Simulation summary

## Al2O3 (R-3c, No. 167), corundum-type structure, in shear on (0001) along [1-100], other stresses relaxed
DFT-r2SCAN results
distance between the Al-O neighbours that the load stretches most (at 0% shear strain): 1.967 Å
distance between the Al-O neighbours that the load stretches most (at 1.4% shear strain): 1.984 Å
distance between the Al-O neighbours that the load stretches most (at 3.5% shear strain): 2.010 Å
distance between the Al-O neighbours that the load stretches most (at 7% shear strain): 2.061 Å
distance between the Al-O neighbours that the load stretches most (at 10.5% shear strain): 2.125 Å
distance between the Al-O neighbours that the load stretches most (at 14% shear strain): 2.207 Å